At the ωB97M-V//ωB97X-D3(BJ) level, anion fragmentation (Ir(OH)3⁻ → Ir(OH)2 + OH⁻, gas phase) (remark: not checked against measurements; a ground state's spin is unsure; spin-contaminated) shows a 0 K dissociation energy of 2.88 eV.
At the ωB97M-V//ωB97X-D3(BJ) level, the gas-phase dissociation EtC≡CEt⁺ → CH3CHCCCH2CH3 + H⁺ (parent molecule: 3-hexyne) (remark: not checked against measurements) shows a 0 K dissociation energy of 8.18 eV.
According to ωB97M-V//ωB97X-D3(BJ), the reaction BFCl⁺(g) → BF⁺(g) + Cl(g) (remark: not checked against measurements) has a 0 K dissociation energy of 6.11 eV.
According to ωB97M-V//ωB97X-D3(BJ), the breakup of the free negative ion HfCl2(NH3)⁻ into HfCl(NH3)⁻ and Cl fragments (remark: not checked against measurements; a ground state's spin is unsure) has a 0 K dissociation energy of 5.43 eV.